Simulation summary

4H-SiC (space group No. 186), N-O pair (N_i–O_i), 4H polytype, charge +1, Cs symmetry, atom: the defect's O, with 1 C and 2 Si as neighbours by r²SCAN => largest eigenvalue of the on-site force-constant matrix (all other atoms held fixed) 53.9 eV/Å², on-site force constant along the intermediate principal axis (all other atoms fixed) 26.4 eV/Å², smallest eigenvalue of the on-site force-constant matrix with all other atoms held fixed 5.24 eV/Å²
monoclinic HfO2 (space group P21/c), Al on Hf's site next to interstitial H, charge -2, C1 symmetry, atom: the defect's H, with 3 Hf and 6 O as neighbours by r²SCAN => largest eigenvalue of the on-site force-constant matrix (all other atoms held fixed) 7.17 eV/Å², on-site force constant along the intermediate principal axis (all other atoms fixed) 6.17 eV/Å², smallest eigenvalue of the on-site force-constant matrix with all other atoms held fixed 3.13 eV/Å², H − D isotopic difference in harmonic zero-point vibrational energy (ZPVE) 64 meV
Si-I, Se-F pair (Se_Si–F_i), charge 0, C1 but nearly Cs symmetry, atom: the defect's F, with 1 Si as neighbours by r²SCAN (remark: a nearby empty level may soften the modes too much) => largest eigenvalue of the on-site force-constant matrix (all other atoms held fixed) 31.3 eV/Å², on-site force constant along the intermediate principal axis (all other atoms fixed) 1.49 eV/Å², smallest eigenvalue of the on-site force-constant matrix with all other atoms held fixed 0.60 eV/Å²